Compound & Space group & Case & Functional & Remark & Result & measured \\
\hline
Sn6TeSe3 & Amm2 & - & DFT-HSE06 & doubtful: it includes the strain energy of another functional's geometry & E$_{f}$ -0.07 eV per atom & - \\
LaRh$_{2}$PdB & No. 123 & - & DFT-r2SCAN & - & electronic DOS in a window of about ±0.4 eV centered on the Fermi energy 0.219 states/eV per atom; highest Gamma-point phonon wavenumber of the calculated cell 575.8 cm^-1 & - \\
LuRuIn$_{5}$ & No. 123 & in the unit cell of LaRuIn$_{5}$ & DFT-r2SCAN & - & phonon resistivity ρ$_{ph}$ perpendicular to c at room temperature 26.36 uOhm cm; phonon-limited resistivity along the c axis at room temperature 30.01 uOhm cm; dimensionless electron–phonon coupling λ$_{el}$-ph 0.403; electronic mean free path ℓ at room temperature 6.947 nm & - \\
LiCuGa2O4 & P-6m2 & - & DFT-HSE06 & - & V/N 10.8 Å^3/atom & - \\
Sn$_{4}$PbGeSi$_{2}$ & No. 8 & +3% (001) biaxial strain & r²SCAN+SOC & - & theoretical bandgap 0.00 eV & - \\
B2NP & P-4m2 & +1% biaxial strain in the (001) plane & DFT-r2SCAN & - & ε$_{zz}$ (z normal to the (001) plane) -0.429 % & - \\
BaBi$_{2}$S$_{4}$ & No. 166 & - & DFT (LDA) & - & directional harmonic mean hole mass ⟨1/m$_{h}$*⟩⁻¹ 0.382 m_e & - \\
TaWNb$_{2}$S$_{8}$ & No. 156 & - & r²SCAN+D3(BJ) & - & minimum optical phonon frequency ω$_{min}$ at the Γ point (imaginary modes negative) 15.61 cm^-1 & - \\
In$_{4}$PAsSb$_{2}$ & No. 121 & - & DFT-PBEsol & - & modulus of rigidity (Hill average) 23.65 GPa; VRH-averaged elastic modulus E 61.35 GPa; elastic tensor component C$_{11}$ 71.62 GPa; elastic tensor component C$_{12}$ 39.83 GPa; elastic tensor component C$_{13}$ 39.68 GPa; elastic tensor component C$_{33}$ 71.95 GPa & - \\
BaTiP$_{2}$S$_{8}$ & No. 147 & +4.5% (0001) biaxial strain, out-of-plane dimension fixed & DFT-HSE06 & - & theoretical minimum direct band gap 1.720 eV & - \\
BaWO$_{4}$ & No. 11 & - & DFT (LDA) & - & ΔE relative to I41/a 21.05 meV per atom & - \\
SnCl3 & C2/m & - & rVV10 & - & V/N 33.4 Å^3/atom & - \\
Hf$_{2}$Ti$_{2}$CN & No. 65 & - & DFT-HSE06 & - & V/N 14.1 Å^3/atom & - \\
Ba$_{2}$AlNbO$_{6}$ & No. 123 & - & DFT-r2SCAN & doubtful & m$_{e}$* 0.45 m_e & - \\
CsRbK2Au2Sb2 & Pm & -0.5% biaxial strain in the (001) plane & DFT-r2SCAN & without LO-TO splitting & ω$_{max}$(Γ) 176 cm^-1 & - \\
PF$_{5}$ & No. 194 & - & DFT (LDA) & - & V/N 11.6 Å^3/atom & - \\
Sc$_{2}$TiGeN & No. 123 & - & DFT-HSE06 & doubtful: it includes the strain energy of another functional's geometry & E$_{f}$ -1.12 eV per atom & - \\
SnTe & No. 62 & - & HISS+SOC & - & theoretical minimum direct band gap 0.964 eV & SnTe (Fm-3m): band gap 0.3 eV (0 K) \\
In$_{2}$Al$_{4}$As$_{3}$PSb$_{2}$ & No. 5 & - & DFT-HSE06 & - & V/N 26.2 Å^3/atom & - \\
PdAl$_{2}$ & No. 225 & +6.75% shear deformation between [110] and [001] & DFT-r2SCAN & - & electronic DOS in a window of about ±0.2 eV centered on the Fermi energy 0.367 states/eV per atom; ⟨v$_{F}$⟩ 10.83 10⁵ m/s; strain energy 9.557 meV per atom; shearing stress (τ) 2.811 GPa & - \\
IrSb & No. 194 & - & DFT-HSE06 & - & electronic DOS in a window of about ±0.2 eV centered on the Fermi energy 0.349 states/eV per atom; ⟨v$_{F}$⟩ 9.885 10⁵ m/s & - \\
Ir$_{6}$Al$_{2}$B & No. 225 & - & DFT-HSE06 & - & theoretical bandgap 0.00 eV & - \\
orthorhombic Zn4SSeTe2 & Amm2, orthorhombic & - & r²SCAN+SOC & - & directional harmonic mean hole mass ⟨1/m$_{h}$*⟩⁻¹ 0.237 m_e & - \\
Ru$_{3}$Si$_{2}$ & No. 164 & - & DFT-PBEsol & without LO-TO splitting & ω$_{max}$(Γ) 375 cm^-1 & - \\
Ba$_{4}$SiGeO$_{8}$ & No. 31 & - & r²SCAN+rVV10 & doubtful & directional harmonic mean hole mass ⟨1/m$_{h}$*⟩⁻¹ 3.499 m_e & - \\
AlZr$_{6}$Sn & No. 187 & - & DFT-PBEsol & - & minimum optical phonon frequency ω$_{min}$ at the Γ point (imaginary modes negative) 70.99 cm^-1; phonon resistivity ρ$_{ph}$ perpendicular to c at room temperature 119.3 uOhm cm; phonon-limited resistivity along the c axis at room temperature 41.22 uOhm cm; dimensionless electron–phonon coupling λ$_{el}$-ph 0.446; electronic mean free path ℓ at room temperature 3.624 nm & - \\
Sc2O2Se & P-3m1 & - & AM05 & - & bulk modulus B 134 GPa & - \\
RbKNa$_{2}$S$_{2}$ & No. 99 & - & AM05 & - & ΔE$_{mix}$ vs. P4/nmm KNaS and P4/nmm RbNaS 3.079 meV per atom & - \\
NbMo4Si & Amm2 & - & vdW-DF3-opt1 & - & electronic DOS in a window of about ±0.4 eV centered on the Fermi energy 0.782 states/eV per atom; ΔE$_{mix}$ vs. Cmmm Nb$_{5}$Si and Cmmm Mo$_{5}$Si -25.70 meV per atom & - \\
Ba$_{5}$CaSr$_{3}$Mg$_{3}$ & No. 35 & - & DFT-PBEsol & - & V/N 45.8 Å^3/atom & - \\
Sc$_{3}$CoNiPt & No. 139 & - & DFT (LDA) & - & magnetic moment 0.00 Bohr magnetons per atom & - \\
Zn$_{4}$InGaO$_{7}$ & No. 194 & -3.6% (11-20) biaxial strain & DFT-r2SCAN & without LO-TO splitting & ω$_{max}$(Γ) 678 cm^-1 & - \\